Computed values

| compound | system | method | remark | energy released on adsorbing a free atom from vacuum (positive if exothermic) [eV] |
|---|---|---|---|---|
| a single Al adatom on Si(111), with one CH3 on each top Si atom | unreacted with the surface | r²SCAN+rVV10 | this method missed its lab check | 0.23 |
| single Cu adatom on the bare Ti termination of TiN(111) | unreacted with the surface | r²SCAN+rVV10 | this method missed its lab check; the slab's magnetism may be an artefact | 3.82 |